otherwise hydrogen-covered (111) surface of silicon, reaction CH3* + H* → CH4(g) (recombinative desorption) at two neighbouring top atoms (Si-CH3 and Si-H), 1.15 nm² cell; transition-state theory on rev-vdW-DF2//r2SCAN+rVV10 (remark: r2SCAN+rVV10 missed its lab check on barriers; a state with two lone dangling bonds may have a lower, spin-polarized form); lg(k/s⁻¹) for passage through the transition state at 400 °C: -8.0; lg(k/s⁻¹) for passage through the transition state at 600 °C: -3.1; lg(k/s⁻¹) for passage through the transition state at 800 °C: -0.1; lg(k/s⁻¹) for passage through the transition state at 1000 °C: 2.0
Si0.5Ge0.5(100)-(2×1) slab with every dimer atom bonded to a single Cl, etch step (*Si)SiCl3 + *Ge-Cl → *Si-*Ge + SiCl4(g) (SiCl4 leaving, with a neighbour's Cl; once the site has reacted with 2 Cl2), 1.22 nm² cell; transition-state theory on HSE06-D3(BJ)//r2SCAN+rVV10 (remark: r2SCAN+rVV10 missed its lab check on barriers; includes the strain of a crowded layer; one random arrangement of the alloy); lg(k/s⁻¹) for passage over the barrier at 25 °C: 4.1; lg(k/s⁻¹) for passage over the barrier at 250 °C: 7.9; lg(k/s⁻¹) for passage over the barrier at 600 °C: 10.0